First-principles data

Q: What does RPBE give for Al replacing Ge in Ba2Ge in Pnma, orthorhombic (1 in 8) (remark: doubtful: it includes the strain energy of another functional's geometry)?
A: The substitution energy E_sub is 1.55 eV.

Task: estimate the PBE result for C replacing P (site 1 of 4) in Al5P4As in R3m, rhombohedral (1 in 12) (remark: doubtful).
Answer: substitution energy E_sub 2.43 eV